Computed values

With PBEsol, we obtain for Y2CuZnBi2O2 (P-4m2) (remark: without LO-TO splitting) a maximum zone-center phonon frequency (no LO-TO splitting) of 492 cm⁻¹.

With PBEsol, we obtain for La4AlGa3 (Cm) (+2% biaxial strain in the (001) plane, other dimensions held) (remark: without LO-TO splitting) a maximum zone-center phonon frequency (no LO-TO splitting) of 266 cm⁻¹.

Calculations on C6N4 (P21/c) (at 2 GPa) with HSE06+D3(BJ) (remark: without LO-TO splitting) yield a maximum zone-center phonon frequency (no LO-TO splitting) of 2402 cm⁻¹.

With HSE06, we obtain for KSnH (P21/m) (remark: without LO-TO splitting) a maximum zone-center phonon frequency (no LO-TO splitting) of 1517 cm⁻¹.